Simulation summary

PET-OMat-S (machine-learned potential) run on ordered Y3Sc0.5In0.5N4 (space group P2/m) finished: frequency of the lowest Γ-point optical mode (negative values denote imaginary frequencies) = 89.85 cm-1
PBEsol run on ordered BaS0.5Te0.5 (space group R-3m), +1.5% biaxial strain in (0001), no Poisson relaxation finished: frequency of the lowest Γ-point optical mode (negative values denote imaginary frequencies) = 67.99 cm-1
PET-OMat-S (machine-learned potential) run on AlCoTeSe (space group P3m1) finished: frequency of the lowest Γ-point optical mode (negative values denote imaginary frequencies) = 73.59 cm-1
PBEsol run on α-GeTe finished: frequency of the lowest Γ-point optical mode (negative values denote imaginary frequencies) = 78.21 cm-1